Calculated properties

amorphous In-Ga-Zn-O (In:Ga:Zn = 1:1:2), O atom (neighbours Ga at 1.78 Å (which has 3 O), Zn at 1.90 Å (4 O), In at 2.10 Å (5 O); 2.86 Å from the defect) at an O vacancy (charge +1; the missing O was bonded to 1 In and 2 Ga; nearest metals Ga at 1.8 Å, Ga at 1.8 Å, In at 2.3 Å, Zn at 3.1 Å and Ga at 3.4 Å) by HSE06 on r2SCAN geometries (remark: not checked against measurements; a learned potential made the glass; this form is never the stable one in HSE06) → contact hyperfine parameter for O-17 -24.4 MHz, ¹⁷O hyperfine tensor eigenvalue closest to zero -15.5 MHz, principal value of A(¹⁷O) with the second-largest magnitude -15.6 MHz, largest-magnitude ¹⁷O A-tensor principal component -42.1 MHz
Ge–Si hydrolysis (cluster: Ge(OH)3-SiH3, model for: SiGe, reagent and solvent: water), 3 further explicit waters, in pure water, associative path by PBE0-D3(BJ)/SMD//B3LYP-D4 (remark: this method missed its lab check; in ωB97M-V/SMD it lies below a neighboring minimum, so is no barrier from that side) → Gibbs free energy of the first transition state (Ge-O bond formation and 2 H transfers) relative to the separated reactants at 25 °C 74.7 kJ mol⁻¹, G(TS3, 2 H transfers) − ΣG(isolated reactants) at 25 °C 151.9 kJ mol⁻¹
aqueous oxidation of the Si-Si bond of SiH(OSiH3)(SiH3)-SiH3 (a cluster model of silicon's native oxide) by H2O2, 3 further explicit waters, etchant at 1 mol/L, multistep oxidation by ωB97M-V/SMD//B3LYP-D4 (remark: this method missed its lab check) → free energy of the pre-reaction complex with respect to the isolated reactants at 25 °C 29.0 kJ mol⁻¹, free energy ΔG of the reaction intermediate referenced to infinitely separated reactants (adduct, 25 °C) 75.1 kJ mol⁻¹, Gibbs energy at 25 °C of the 2nd TS (forming bond Si–O, breaking bonds Si–Si and O–O, 2 hydrogen transfers) minus that of the separated reactants 93.6 kJ mol⁻¹, ΔG of the product complex vs. separated reactants (25 °C) -497.6 kJ mol⁻¹
gas-phase reaction of a free electron with CH3CF=CH2 to produce the negative ion CH3CCH2⁻ and one F atom, parent molecule: 2-fluoropropene by r2SCAN-D4//ωB97X-D3(BJ) (remark: not checked against measurements) → thermodynamic threshold energy at 0 K 4.76 eV
interfacial Ru in the Cu(111)/two-layer graphene coincidence supercell, one solute atom per 0.66 nm², matched at 12:13 surface cells, rotated by 16.1°, graphene strained by -1.5% and -1.5% by RPBE+D4 (remark: not checked against measurements; an idealized interface, with no sites tried inside the graphene) → min E_seg vs. substitutional solute in bulk Cu (E_seg < 0: segregation favored) 0.12 eV
interstitial O in amorphous In-Ga oxide (In:Ga = 1:2), at a site where it rests at charge 0 as a peroxide ion, with O bonded to Ga at 2.01 Å, Ga at 2.10 Å, In at 2.45 Å, and O bonded to Ga at 1.94 Å, In at 2.33 Å by HSE06 (remark: a learned potential made the glass; not checked against measurements, and a related check on crystals missed; one site in one model) → charge-state transition level (2−/0) referenced to the VBM 1.80 eV
HMe-amd adsorbed on Si-terminated IrSi(011) (axes b < a < c), HMe-amd: N,N'-dimethylacetamidine by rev-vdW-DF2 (remark: this method missed its lab check) → surface binding energy of the adsorbate, Eb (negative if bound) -2.22 eV, formation energy (gas-phase references: CH4, NH3, H2) 2.32 eV
Si(100)-(2×1)-H phase with all dimers doubly occupied as H–Si–Si–H, cell's unreacted Si-H bonds (7, held in place) around the step Si-H* + Hf(NEtMe)4 → Si-NEtMe* + HfH(NEtMe)3, 1.2 nm² cell by PBEsol Born charges (remark: not checked against measurements; the product may have lower forms; rough, from few k-points) → total stretching-mode intensity IIR after the reaction step (surface-normal field) 86 km/mol
initially clean m-ZrO2(-111) after O → 2 Cl exchange at 1.5 O sites per nm², 1.33 nm² cell by r2SCAN+rVV10 → highest occupied state of the slab relative to the vacuum level -7.39 eV, LUMO energy of the slab with respect to the vacuum level -3.43 eV
fluorinated α-Al2O3(0001), with 15.3 bridging F per nm², etch step *AlF3 + HF(g) → *AlF3-F + H (on 1 O) (HF splitting its H-F bond), 1.37 nm² cell by transition-state theory on rev-vdW-DF2//r2SCAN+rVV10 (remark: not checked against measurements; a lower path may exist; a surface atom is also pulled from its site) → log10(r/s⁻¹) for barrier crossing per vacant site from the gas at 1 Torr and 25 °C -60.5, log10(r/s⁻¹) for barrier crossing per vacant site from the gas at 1 Torr and 250 °C -33.4, log10(r/s⁻¹) for barrier crossing per vacant site from the gas at 1 Torr and 600 °C -18.9, log₁₀[k(25 °C)/s⁻¹] for reaction from the adsorbed complex -53.6
CH3NCHC on the Co/Si-terminated (100) surface of CoSi by rev-vdW-DF2 → net QTAIM charge on the adsorbate -1.59 e, ΔΦ upon adsorption (1 adsorbate per 1.17 nm²) -0.62 eV, highest harmonic vibrational frequency of the adsorbate 3001 1/cm
gaseous ReOCl2⁺, triplet, cation of: dichlorooxorhenium by B2GP-PLYP-D3(BJ)//ωB97X-D3(BJ) (remark: the singlet is spin-contaminated, so the true gap may differ much; a ground state's spin is unsure) → electronic energy difference (singlet minus triplet) -0.06 eV
acid attack by H3O⁺ on the phosphosilicate glass (PSG) model cluster Si(OH)3-OPO(OH)2 in water with hydrolysis of the Si–O bond, 3 further explicit waters, etchant at 1 mol/L, associative path by PBE0-D3(BJ)/SMD//B3LYP-D4 (remark: this method missed its lab check; the change with temperature is unreliable; probably too high, as the hydronium must stay beside the bond) → common logarithm of the transition-state theory (TST) rate per bond per second in 1 molar etchant at 80 °C 3.4, common logarithm of the transition-state theory (TST) rate per bond per second in 1 molar etchant at 160 °C 3.1
oxygen vacancy with 2 adjacent Hf replaced by 2 La near the interface between amorphous HfO2 and amorphous InGaZn4O7, 0.2 Å into the amorphous HfO2 from interface 1 by r²SCAN (remark: one site in one model; shallow levels aren't counted) → q(EF = E_VBM), a-InGaZn4O7 2 e, stable charge state with the Fermi level at the conduction band minimum of a-InGaZn4O7 0.00 e
the reaction CH2C(CH2)O* → CH2C(CH)O* + H* on Pt(111) by rev-vdW-DF2 → C–H distance in the transition state, breaking bond 1.55 Å, modulus of the imaginary harmonic frequency of the transition structure on a rigid slab 758 1/cm, Q_ads^TS (Bader, net) -0.07 e, E_ZPE(TS) − E_ZPE(IS) -0.16 eV
gaseous GaH2(AsH3)⁻, singlet, anion of: (arsine)dihydridogallium by ωB97X-D3(BJ) → zero-point energy 0.908 eV, lowest harmonic vibrational wavenumber 22 1/cm, largest harmonic wavenumber 2245 1/cm
pair of neutral P and Cd atoms in vacuum, lowest electronic state found, relative to the separate atoms by scalar-relativistic r2SCAN (remark: not checked against measurements) → V(r = 2 Å) 0.988 eV, V(r = 2.2 Å) 0.143 eV, V(r = 2.4 Å) -0.332 eV, V(r = 2.6 Å) -0.444 eV
monoclinic gallium(III) oxide, diffusion of Ga-site B via Ga vacancies, path: the lowest for long-range travel along one line, charge -3 by HSE06 (remark: not checked against measurements) → migration energy ΔEm 2.17 eV
dissociation of PtBr3 into PtBr2 and Br in the gas phase by r2SCAN-D4//ωB97X-D3(BJ) (remark: not checked against measurements) → bond dissociation energy at 0 K 1.70 eV
pair of neutral N and Ar atoms in vacuum, lowest electronic state found, positive if the Ar end is positive by scalar-relativistic r2SCAN → electric dipole moment at an internuclear distance of 2.4 Å 0.38 D, electric dipole moment at an internuclear distance of 2.6 Å 0.22 D, electric dipole moment at an internuclear distance of 2.8 Å 0.12 D, electric dipole moment at an internuclear distance of 3 Å 0.07 D
scandium trialuminide (Al3Sc) (Pm-3m), Ru atom occupying a Sc lattice site, rich limits set by the pure elements or spontaneous vacancies, ignoring other compounds by RPBE on r2SCAN geometries (remark: not checked against measurements) → solution energy of Ru under Al-rich conditions, relative to bulk Ru -0.39 eV, solution energy of Ru under Sc-rich conditions, relative to bulk Ru 1.36 eV
Si–Si pair (neutral atoms, isolated), lowest electronic state found, relative to the separate atoms by scalar-relativistic Hartree-Fock (remark: not checked against measurements) → V(r = 0.4 Å) 962.1 eV, V(r = 0.45 Å) 748.4 eV, V(r = 0.5 Å) 556.7 eV, V(r = 0.6 Å) 313.8 eV, V(r = 0.7 Å) 187.6 eV, V(r = 0.8 Å) 118.8 eV
bare β-Si3N4(0001), Cl atom (bonded to Si) of intact adsorbed SiCl4, coverage 0.67 per nm² by r2SCAN on r2SCAN+rVV10 geometries (remark: the surface is metastable, as it has a lower form; at best metastable, as a reacted form is lower; less sure, as electrons probably drifted into a level that the hole pulls down) → Bader charge on core-ionised Cl, counting the hole's positive charge 0.02 e, Bader electrons gained by the adsorbate upon core-hole creation (overestimates the charge transfer) 0.31
gaseous BCl2(Me-amd), name: dichloro(N,N'-dimethylacetamidinato)borane by binary-encounter-Bethe (BEB) theory on Hartree-Fock orbitals with an ωB97M-V threshold (remark: not checked against measurements) → σ_max (total electron-impact ionization) 21.3 Å², electron energy E_max at peak ionization cross section 76 eV
an interstitial O2 molecule in amorphous In-Ga-Zn oxide (In:Ga:Zn = 1:2:1), at a site beside a void where it rests at charge 0 as a triplet O2 molecule, with O bonded to no metal, and O bonded to Zn at 2.46 Å by r²SCAN (remark: a learned potential made the glass; not checked against measurements, and a related check on crystals missed; one site in one model) → effective two-electron correlation energy (U_eff) -0.11 eV
the reaction TaCp(CO)* → Ta(CO)* + (Cp)* on Si-terminated TaSi2(10-12) by harmonic transition-state theory on RPBE//rev-vdW-DF2 (remark: the surface itself rearranges; the barrier may be too low, as DFT didn't follow the whole path; a much lower path may exist; DFT didn't follow the whole path) → log10(k1/s⁻¹), forward step, T = 200 °C -19.8, log10(k1/s⁻¹), forward step, T = 300 °C -14.0, log10(k1/s⁻¹), forward step, T = 400 °C -9.9, log10 of the reverse rate coefficient in s⁻¹ per surface site at 300 °C, for unit coverages of the reacting species -3.4
amorphous In-Ga-Zn-O (In:Ga:Zn = 4:1:1), In atom (bonded to 6 O at 2.06 to 2.44 Å), defect-free, quenched sample 1 by r2SCAN with semicore states (remark: such values missed their lab check, which had only other elements; a learned potential made the glass) → ¹¹⁵In quadrupole coupling C_Q (eQV_zz/h) -263 MHz
polar orthorhombic (Pca21) HfO2 with Be on 3.12% of the cation sites and compensating vacancies on 1.56% of the O sites, stress-free, one quasi-random Hf31BeO63 cell, lowest unconstrained path found for polarization reversal in 32 formula units by PBEsol (remark: not checked against measurements) → transition-state energy for polarization switching, relative to the initial polar state 42.8 meV per formula unit
amorphous InGaZnO4 of low density (4.75 g/cm³), In atom (bonded to 5 O; 3.92 Å from the defect) at an O vacancy holding one H (charge -1; as H on metal; the missing O was bonded to 3 In; nearest metals In at 2.0 Å, In at 2.6 Å, In at 2.9 Å, Zn at 3.1 Å and In at 3.6 Å) by r²SCAN (remark: such values missed their lab check, which had only other elements; a learned potential made the glass; metals trap two of the electrons, and in HSE06 such forms are almost never as stable as charge +1) → ¹¹⁵In quadrupole coupling C_Q (eQV_zz/h) 234 MHz, ηQ 0.64
hydroxylated α-cristobalite SiO2(101) with 4.9 single silanols per nm², reaction O-H* + W(NtBu)2(NMe2)2 → O-W(NtBu)2(NMe2)* + HNMe2 (first ligand exchange), 1.63 nm² cell by rev-vdW-DF2//r2SCAN+rVV10 (remark: not checked against measurements) → pre-reaction adsorption energy, negative when bound -1.06 eV, reaction energy from separated reactants to separated products -1.01 eV, ΔE_rxn from the separated reactants to the separated products, at the most favourable site found -1.18 eV, reaction energy to the adsorbed product state, referenced to the separated reactants, before desorption -1.50 eV, ΔE_des of the gaseous product 0.49 eV
electron-impact cracking of Ru(C2H4)(CO)4 gas to Ru(C2H4)(CO)3⁺ + CO + 2e⁻ by PBE0-D3(BJ)//ωB97X-D3(BJ) (remark: not checked against measurements) → thermodynamic threshold energy at 0 K 8.78 eV
gas-phase reaction GaH2(NiPr2) → GaH + HNiPr2 by ωB97M-V//PBE0-D3(BJ) (remark: not checked against measurements) → ΔrH(298 K) 100.7 kJ mol⁻¹, Gibbs energy change on reaction at 298 K and 1 bar 54 kJ mol⁻¹, Gibbs energy change on reaction at 500 K and 1 bar 23 kJ mol⁻¹, Gibbs energy change on reaction at 700 K and 1 bar -8 kJ mol⁻¹